First-principles data

With r2SCAN+rVV10, we obtain for a slab model of the orthorhombic Pca21 Hf0.5Zr0.5O2 (001) surface (free-standing, 6 cation layers) (polar axis c, Hf and Zr in alternate planes, at +3% biaxial strain, bare, faces named by its polarization as cut) (remark: not checked against measurements; the film left that phase as it relaxed, and what it became depends on the search) a ⟨M–O⟩ bond length of 2-coordinated O at the negative polar (P⁻) termination of 1.97 angstrom, a Bader charge averaged over O atoms bound to 2 cations on the face with negative polarization charge of -1.21 e, a ⟨M–O⟩ bond length of 4-coordinated O at the negative polar (P⁻) termination of 2.26 angstrom and a Bader charge averaged over O atoms bound to 4 cations on the face with negative polarization charge of -1.39 e.

With r2SCAN+rVV10, we obtain for a free-standing (-111) slab of monoclinic (P21/c) HfO2 with 4 cation layers (adsorbate-free) (remark: not checked against measurements) a mean surface M–(μ_2-O) bond distance of 1.97 angstrom, a ⟨q_Bader⟩ of surface O_2c of -1.21 e, a mean surface M–(μ_3-O) bond distance of 2.13 angstrom, a ⟨q_Bader⟩ of surface O_3c of -1.33 e, a mean surface M–(μ_4-O) bond distance of 2.18 angstrom and a ⟨q_Bader⟩ of surface O_4c of -1.36 e.

Calculations on a free-standing (101) film of 7 cation layers cut from monoclinic (P21/c) ZrO2 (bare) with r2SCAN+rVV10 (remark: not checked against measurements) yield a mean surface M–(μ_2-O) bond distance of 1.99 angstrom, a ⟨q_Bader⟩ of surface O_2c of -1.27 e, a mean surface M–(μ_3-O) bond distance of 2.14 angstrom, a ⟨q_Bader⟩ of surface O_3c of -1.32 e, a mean surface M–(μ_4-O) bond distance of 2.19 angstrom and a ⟨q_Bader⟩ of surface O_4c of -1.37 e.